According to r2SCAN+D3(BJ), Kr (space group #225) has a Hill shear modulus of 1.89 GPa, a polycrystalline Young's modulus (Hill) of 4.73 GPa, a C11 of 4.63 GPa, a C12 of 2.39 GPa and a C44 of 2.69 GPa. At the PET-MAD-S 1.6 (machine-learned potential) level, ZnCN2 (space group #194) shows a Hill shear modulus of 36.61 GPa, a polycrystalline Young's modulus (Hill) of 99.65 GPa, a C11 of 151.6 GPa, a C12 of 70.96 GPa, a C13 of 84.59 GPa and a C33 of 383.0 GPa.